An O atom (of a hydroxyl; neighbours Ga at 1.92 Å (which has 4 O), In at 2.21 Å (6 O), Zn at 2.29 Å (5 O); H at 0.982 Å; 0.98 Å from the defect) at interstitial H (charge +1; as a hydroxyl; nearest metals Zn at 2.2 Å, Ga at 2.3 Å, In at 2.4 Å, In at 2.6 Å and Zn at 2.7 Å) in InGaZnO4 (amorphous) was studied in HSE06 ΔSCF on r²SCAN geometries (remark: a learned potential made the glass; without the cell's charged background, about 0.2 eV higher per unit of positive charge), where its core-level O 1s binding-energy shift (relative to its element's mean in the defect-free film) equals 1.99 eV. Within PBEsol ΔSCF on r²SCAN+rVV10 geometries, an O atom (bonded to C and Al) of intact adsorbed Al(OMe)3 on SiO2(101) (α-cristobalite, single SiOH: 4.9 nm⁻²) (coverage 0.61 per nm²) (remark: not checked against measurements) is found to have a core-level O 1s binding-energy shift (relative to O bonded to C and Al in gaseous Al(OMe)3) of -0.82 eV. Within LAK ΔSCF on r²SCAN geometries, an O atom (bonded to 2 Al at 1.83 to 1.89 Å and 1 La at 2.39 Å; bonded to the added La; 4.2 Å into the amorphous Al2O3 from the electrode's outer plane) at La on Al's site (3.6 Å into the amorphous Al2O3 from the electrode's outer plane) in a stack of amorphous Al2O3 between TiN(001) electrodes with 5.2 more O per nm² (remark: atoms' shifts narrowly missed their lab check; one small model of the interface; the stack has a lower, rebuilt form; includes a wider rearrangement of the stack; atoms move off their sites) is found to have a core-level O 1s binding-energy shift (relative to the same atom without the defect) of -0.22 eV. An O atom (bonded to H and C; donating an H bond to O) of intact adsorbed acetic acid on amorphous Al2O3 with 7.2 OH per nm² (coverage 0.90 per nm²) was studied in HSE06 ΔSCF on r²SCAN+rVV10 geometries (remark: not checked against measurements; one small patch, and a learned potential made the glass; the surface is metastable, as it has a lower form), where its core-level O 1s binding-energy shift (relative to O bonded to H and C in gaseous AcOH) equals -0.99 eV. An O atom (neighbours Ga at 1.83 Å (which has 4 O), Ga at 1.85 Å (4 O), Zn at 1.94 Å (5 O); 2.35 Å from the defect) at interstitial H (charge -1; as H on metal; nearest metals Zn at 1.6 Å, In at 2.1 Å, Ga at 2.4 Å, Ga at 3.1 Å and Ga at 3.2 Å) in amorphous In-Ga-Zn oxide (In:Ga:Zn = 1:3:2) was studied in r²SCAN ΔSCF (remark: not checked against measurements; a learned potential made the glass; usually not the lowest form at this charge; includes a lasting rearrangement of the glass; without the cell's charged background, about 0.2 eV higher per unit of positive charge), where its core-level O 1s binding-energy shift (relative to its element's mean in the defect-free film) equals -0.26 eV.